crystal  system  theory  remark  shortest O-Al bond distance [Å]  longest O–Al bond length [Å]  substrate–adsorbate bond distance d(O–Al) [Å]
hydroxylated (0001) surface of α-Al₂O₃ with a bridging OH density of 15.3 nm⁻²  surface O atom (bonded to 2 Al, and to Al of the adsorbate; level with the adsorbate-free surface's top heavy atom) beside the adsorbed product of the step O-AlCl2* + H2O → O-AlCl(OH)* + HCl (earlier: AlCl3 monomer binds at O-H and loses Cl as HCl), areal coverage of 0.73 per square nanometer  r2SCAN+rVV10  the product may have lower forms  1.78  1.87  1.73